Crystal, Case, Method, Remark, (+1/0) charge transition level above the VBM of amorphous InGaZnO4 [eV]
V_O defect in the interface region of a-SiO2 on a-InGaZnO4, "2.2 Å deep in the a-InGaZnO4 layer measured from interface 1, bonded to 1 Ga, 1 In and 1 Zn", HISS, one site in one model; a metastable level in HSE06; the same calculation in HSE06 missed its lab check, 2.34